RuIr3GeSi3 (space group R3, #146); DFT-LDA; N(E) within ~0.2 eV of E_F 0.543 states/eV per atom
zinc oxide (ZnO) (space group R-3m, #166); r2SCAN+D3(BJ); density ρ 6.982 g/cc; mean nearest-neighbour (NN) spacing 2.131 Å; unit-cell edge length a 3.015 Å; unit-cell edge length c 7.374 Å; mean distance between the zinc site and the 2 closest atoms 2.131 Å [expt.: ZnO (P63mc): density = 5.6 g/cm³ (pigment)]
CsCl-type MgPd (space group Pm-3m), +2% uniaxial strain along [001]; LAK (remark: doubtful); E_strain -0.994 meV atom⁻¹
NbW2IrO8 (space group Cmmm, #65); DFT (PBE); V/N 11.5 Å³ per atom
VMnB3 (space group Cmcm, #63); DFT (PBE); maximum atom-resolved spin moment 1.820 Bohr magnetons
BaZnOSe (space group Pm); HSE03; theoretical E_gap 1.73 eV
Ir3NiSi4 (space group R3, #146); DFT (PBEsol); N(E) within ~0.2 eV of E_F 0.287 states/eV per atom
K3BiNb2O9 (space group P4mm), +3.6% biaxial strain in the (001) plane; DFT (PBE); V/N 14.7 Å³ per atom
Co4GeSn (space group P-6m2, #187), at p = 7.5 GPa; DFT (r2SCAN); N(E) within ~0.2 eV of E_F 0.990 states/eV per atom
InAl2N3 (space group P63mc, #186); DFT (PBEsol); unit-cell edge length a 3.240 Å; unit-cell edge length c 15.92 Å; density ρ 4.838 g/cc; mean nearest-neighbour (NN) spacing 1.924 Å; shortest N–neighbor distance in the first coordination shell 1.870 Å; distance from N to its farthest first-shell neighbor 2.183 Å
Pb2HfSnO6 (space group P4/mmm, #123); DFT (PBEsol); enthalpy of formation -2.09 eV/atom
GaAl4PAs4 (space group R3m, #160), (0001) in-plane biaxial strain of +2%; DFT (PBE); out-of-plane strain ε_⊥ for the (0001) orientation -0.916 %
Ru3Ni2 (space group Immm); DFT (PBE); enthalpy of formation 0.12 eV/atom
Cu2Co3Ni3 (space group P4mm); EAM (force field); G_VRH 72.21 GPa; VRH-averaged elastic modulus E 189.5 GPa; elastic stiffness c11 220.2 GPa; elastic stiffness c12 142.0 GPa; elastic stiffness c13 142.0 GPa; elastic stiffness c33 219.9 GPa
InGaAlP3 (space group Imm2); SevenNet-0 (machine-learned potential); min. optical phonon freq. at Γ (imag. as negative) 75.38 1/cm
CoNiIn (space group P3m1, #156), (0001) in-plane biaxial strain of +3%; DFT (PBE); theoretical E_gap 0.00 eV
indium monosulfide (InS), 2D slab, +1.2% uniaxial strain along the shortest lattice vector; hybrid DFT (HSE06); ionization energy 6.89 eV
La2ScAlSe6 (space group P4/mmm, #123); hybrid DFT (HSE06); theoretical E_g (direct) 1.446 eV
Al2PAs (space group R3m, #160); DFT (PBE); elastic stiffness c13 37.28 GPa; elastic stiffness c33 149.1 GPa; elastic stiffness c44 38.23 GPa
AgGaSeTe (space group Cc, #9), (001) in-plane biaxial strain of -1.2%; DFT (PBE); electron effective mass m* 0.05 m0
CsNiSnO4 (space group P21, #4); PBE+U; enthalpy of formation -1.50 eV/atom
ScGaSb2 (space group P3m1, #156); DFT (PBEsol) (remark: doubtful); electron effective mass m* 0.46 m0
V4Mn2Ni3O18 (space group P-1, #2); DFT (r2SCAN); theoretical k-mesh bandgap (can be wider than the actual bandgap, values under 0.1 eV given as 0) 0.68 eV
YGa2 (space group P6/mmm), -3% uniaxial strain along [0001]; DFT (r2SCAN); theoretical E_gap 0.00 eV [expt.: unstrained YGa2 (C32, P6/mmm): band gap = 0 eV (a metal, no gap)]